First-principles data

r2SCAN+D4, with independent particles run on Sb4Te2Se (R-3m, rhombohedral) finished: film extinction coefficient at 248 nm = 2.24, film refractive index at 248 nm = 0.82
PBEsol run on Ba3Ta2O8 (I41/a), temperature: 300 finished: PBEsol phonon thermal conductivity in the c direction at 300 K from the Boltzmann transport equation = 1.36 W/(m K)
r²SCAN run on Sm2Dy3Ga4 (P21/c) finished: clean-limit λ_L (r2SCAN, SOC-corrected where applicable) = 155 nm, r2SCAN superconducting coherence length in the clean limit, including any spin-orbit correction = 193 nm, λ⟨ω²⟩ (r2SCAN, with any SOC correction) = 74 meV², logarithmic average phonon frequency ω_log in r2SCAN, including any spin-orbit correction = 10.1 meV
an optimally tuned hybrid (PBE-based) run on ordered Mg0.25Zn0.75S (P-43m, cubic) finished: tuned short-range Hartree–Fock exchange fraction = 34.5 %, second central moment of the Wannier function used in the tuning procedure = 2.27 Å²
rev-vdW-DF2 run on Ca2Bi2O2Se3 (C2/m, monoclinic) finished: volume per atom = 23 A^3/atom
r²SCAN run on LiInW2O8 (C2/c) finished: aa component of the lattice thermal conductivity tensor at 300 K (BTE with r2SCAN force constants) = 3.34 W/(m K), b-axis lattice thermal conductivity at 300 K from the Boltzmann transport equation with r2SCAN = 2.57 W/(m K), κ_L along c at 300 K (r2SCAN-BTE) = 5.39 W/(m K), phonon mean free path at 50% cumulative lattice thermal conductivity at 300 K (BTE, r2SCAN) = 23.8 nm, isotropic average of the lattice thermal conductivity tensor at 300 K without isotopic disorder (phonon Boltzmann equation, r2SCAN meta-GGA) = 3.78 W/(m K), four-phonon contribution to the total scattering rate of heat-carrying phonons at 300 K (BTE, r2SCAN) = 7.5 %
r2SCAN+U run on Ca2CuO3 (Immm, orthorhombic) finished: incompressibility = 125 GPa
r²SCAN run on Ag2FeI4 (I-42m) finished: volume per atom = 37 A^3/atom
r2SCAN+U run on Li4V7O12 (P2_1, monoclinic) (remark: the magnetic order is undecided) finished: highest magnetic moment on any atom = 1.86 Bohr magnetons, magnetisation μ_0M = 0.00 T, energy of the lowest non-ferromagnetic order relative to the ferromagnetic state = -75 meV per magnetic atom
phonons at Γ and the response to a field (r2SCAN) run on ordered ZnGeSb0.5As1.5 (C2, monoclinic) finished: static permittivity entered in the AMSET transport calculation = 16.8, ħω_po = 30 meV
r²SCAN run on Mn7C3 (Pnma, orthorhombic) finished: second-highest principal plasma energy divided by the highest = 0.76, solar-weighted absorptance of a planar surface = 46 %, visible light transmission (VLT) at 200 nm film thickness = 0.00 %, negative of the ratio of the real to the imaginary part of the permittivity at 555 nm = 0.00, 555 nm reflectivity = 51 %, reflectance difference between polarizations at 555 nm = 4 points
a learned potential run on Cu2ZnSiSe3S (P1, triclinic), pair: Cu Zn finished: energy cost of the most favorable two-atom site exchange from a machine learning interatomic potential, in cells relaxed by that potential and not by DFT = 0.29 eV, ΔE of the lowest-energy other atomic arrangement vs. the reference crystal by machine-learning force field (minimal cells, or any cell if clearly more stable than the reference, MLFF-relaxed and not DFT-relaxed) = 7 meV/atom
r²SCAN run on MoCo3 (P-6m2), (11-22) surface finished: specific surface energy = 2.1 J/m2
r2SCAN+rVV10 run on Ho2GeBr2 (R-3m, rhombohedral), (0001) face (remark: 4f levels left out) finished: ionization potential (IP) = 4.6 eV
r²SCAN run on rock-salt LaS, (1 0 0) face finished: WF = 2.1 eV [measured: LaS (phase not stated): work function = 3.73 eV (1500 K, thermionic emission)]
r²SCAN run on KSrNb2O6 (P4/mmm, tetragonal) finished: ρ_calc = 5.24 g/cm^3, E_hull (compound itself excluded from the hull) = -17 meV/atom, cohesive energy = 6.24 eV/atom, DOS at E_F = 0.18 per eV per atom
HSE06 run on Al2AsP (P-4m2) finished: formation energy per atom = -0.7 eV/atom
HSE06 run on HgGeTeO6 (P312, trigonal) finished: theoretical direct gap E_g^dir = 3.28 eV, ρ_calc = 7.41 g/cm^3, E_hull (compound itself excluded from the hull) = -22 meV/atom
perturbation theory (r2SCAN) run on Sn2P2Se6 (P2_1/c, monoclinic), temperature: 600, bands: hse06, carriers: electrons, doping: 19 finished: electronic contribution to the dielectric constant as entered in AMSET = 10.0
strained cells' stresses (r2SCAN+rVV10) run on BiSb3Te6 (R3m, rhombohedral), temperature: 600, bands: hse06, carriers: electrons, doping: 19 finished: longitudinal elastic modulus (AMSET input) = 57 GPa
r2SCAN+U+rVV10 run on Mg3V2O8 (Cmce, orthorhombic) finished: formation energy per atom = -2.8 eV/atom
r2SCAN+rVV10 run on BaMgBiF (P4/nmm, tetragonal) finished: volume per atom = 26 A^3/atom
r²SCAN run on calcite-type ScBO3 finished: r2SCAN-BTE phonon thermal conductivity at 300 K, maximised over all directions = 18.34 W/(m K)
the Bethe-Salpeter equation for an X-ray absorption spectrum (on r2SCAN's bands) run on BaSi6N8 (Imm2, orthorhombic) (remark: at one of N's 3 sites) finished: BSE-calculated cross-section σ at the first peak of the nitrogen K-edge NEXAFS spectrum = 2.24 Mb
r²SCAN run on Ca2ZnSi3 (Fmmm, orthorhombic), (1 1 0) face finished: specific surface energy = 0.9 J/m2
r²SCAN run on L10 MnIr (P4/mmm) finished: ρ_calc = 15.08 g/cm^3, E_hull (compound itself excluded from the hull) = -130 meV/atom, DOS at E_F = 0.48 per eV per atom
r²SCAN run on Nd2NiAl4Ge2 (I4/mmm, tetragonal) finished: formation energy per atom = -0.7 eV/atom
r2SCAN+rVV10 run on ordered Cs0.75K0.25S (Pmm2, orthorhombic) finished: net spin moment = 0.0 μ_B/atom
r²SCAN run on GdGaO3 (Pnma, orthorhombic) finished: incompressibility = 196 GPa
PBEsol run on Pd3AgBi (P2_1/m, monoclinic), (0 1 0) face finished: specific surface energy = 1.1 J/m2
r2SCANh run on ordered Hf0.75Ti0.25SnO3 (Pm, monoclinic) finished: volume per atom = 14 A^3/atom
r²SCAN run on Ba3Au2Sn3 (Cmcm, orthorhombic) finished: net spin moment = 0.0 μ_B/atom